Compound & Symmetry & System & Method & Surface energy [J/m²] \\
\hline
Pb$_{2}$Li$_{2}$S$_{3}$(111) & C2/m & - & r²SCAN+rVV10 & 0.38 \\
GeAs$_{4}$Te$_{7}$(0001) & P$\bar{3}$m1 & - & r²SCAN+D4 & 0.14 \\
Au$_{3}$La$_{2}$Ge(102) & Fmmm & - & r2SCAN meta-GGA & 0.87 \\
cubic perovskite TaSrO$_{3}$(210) & Pm$\bar{3}$m & - & r2SCAN meta-GGA & 1.17 \\
Heusler Ni2TiGa & Fm-3m & (111) surface, no spin & r2SCAN meta-GGA & 2.17 \\
HfBeB & P63/mmc & (11-24) surface & r2SCAN meta-GGA & 3.03 \\
FeVZr(111) & Amm2 & - & r2SCAN meta-GGA & 2.35 \\
molybdenum(III) oxide (Mo$_{2}$O$_{3}$) & R$\bar{3}$c & (0001) surface plane & r²SCAN+U+rVV10 & 1.77 \\
MgCu$_{16}$Ca$_{7}$S$_{16}$(01$\bar{1}$1) & P$\bar{3}$m1 & - & r2SCAN meta-GGA & 0.38 \\
Ca2CrNbO6 & P21/c & (111) surface & DFT (PBEsol) & 1.39 \\
CaK$_{4}$Br$_{6}$(10$\bar{1}$1) & R$\bar{3}$c & - & r²SCAN+rVV10 & 0.29 \\
Ag2HgGeTeSe3 & Cm & (111) surface & r²SCAN+rVV10 & 0.39 \\